Calculated properties

## α-cristobalite SiO2(101) with 4.9 NH2 per nm², etch step (*O)3Si(OH) + H2O(g) + H2O(g) → (*O)2Si(OH)2 + *OH + H2O(g) (H2O breaking the Si-O back bond, with a second H2O as the proton's relay), 1.63 nm² cell
RPBE//r2SCAN+rVV10 results
remark: not checked against measurements; the surface is metastable, as it has a lower form
ΔE_ads of the co-adsorbed reactant pair (negative if favorable): -0.45 eV
E(separated products) − E(separated reactants): 1.21 eV
ΔE on going from isolated reactants to isolated products at the preferred site among those tested: 0.39 eV
reaction energy from separated reactants to adsorbed products: 1.20 eV